Calculations on P in place of one Cu atom in the top plane of the Cu(100) surface with r2SCAN+rVV10 on rescaled rev-vdW-DF2 geometries (remark: the same calculation in rev-vdW-DF2 missed its lab check on pure metals) yield a substitutional incorporation energy (P source: gaseous PH3 minus 3/2 H2, Cu sink: crystalline Cu) of -0.99 eV and a seg. energy (ref. like site at depth 5.4 Å, negative favors this site) of -0.87 eV.

With RPBE on rescaled rev-vdW-DF2 geometries, we obtain for a single P impurity on a subsurface Ni site 3.4 Å deep in ferromagnetic Ni(100) (remark: the same calculation in rev-vdW-DF2 missed its lab check on pure metals) a substitution energy ΔE_sub (P source: PH3 gas minus 3/2 H2, Ni sink: bulk ferromagnetic Ni) of -0.68 eV and a seg. energy (ref. like site at depth 5.2 Å, negative favors this site) of 0.03 eV.